First-principles data

the gas-phase protolysis Ta(CH3O)3F2 + CH3OH → Ta(CH3O)4F + HF | ωB97X-D3(BJ) | Ta-F distance (reacting bond in the first reactant): 1.93 Å | Ta-F Mayer bond order (reacting bond in the first reactant): 0.88 | Hirshfeld charge on the Ta in the first reactant: 0.90 e | H-O distance (reacting bond in the second reactant): 0.96 Å | H-O Mayer bond order (reacting bond in the second reactant): 0.98